TiPtSi (space group Pnma, No. 62), (0 0 1) facet, 7.4 Å thick; DFT (PBE); surface energy: 2.21 J/m2
LaPt₂GeSi (space group Pmm2, No. 25), (0 1 0) facet, 10.8 Å thick; DFT (PBEsol); calculated band gap: 0.00 eV
Sn₃GeTe₂Se₂ (space group Cm, No. 8); WC (remark: doubtful: it includes the strain energy of another functional's geometry); energy of mixing from Sn3GeTe4 and Sn3GeSe4 in the R3m structure: 16.85 meV/atom
In₆PAs₃Sb₂ (space group P3m1, No. 156), Hg_In defect (site 1 of 6), x_Hg = 16.7%; rSCAN; density of states within about 0.4 eV of the Fermi level: 0.462 states/eV per atom